DFT results

[DFT-r2SCAN] zincite (ZnO), substitutional Cu on the Zn site next to an interstitial H atom (Cu(Zn)–Hᵢ), charge +1, Cs symmetry, atom: the defect's H, with 1 O and 1 Cu as neighbours: valence angle ∠(O–H–Cu) = 168 degrees, H···O distance to the nearest acceptor that the O–H bond points toward = 2.52 Å, O···O distance to the nearest acceptor that the O–H bond points toward = 3.34 Å, O-H···O angle to the nearest acceptor that the O-H bond points toward = 143 degrees